Computed values

r²SCAN run on a-InGaZnO4 at a low density of 5.53 g/cm³, O atom (bonded to 2 In and 1 Ga; 2.90 Å from the defect) at interstitial H (charge -1; as H on metal; nearest metals Ga at 1.5 Å, Ga at 2.5 Å, Zn at 2.8 Å, Ga at 3.3 Å and Ga at 3.4 Å) (remark: not checked against measurements; a learned potential made the glass; usually not the lowest form at this charge; includes a lasting rearrangement of the glass; without the cell's charged background, about 0.2 eV higher per unit of positive charge; with the core hole its sign may differ) finished: ΔE_B(O 1s, initial state) with respect to the pristine-film O average = -0.11 eV, initial-state O 1s core-level binding energy shift relative to the same atom in the defect-free structure = -0.04 eV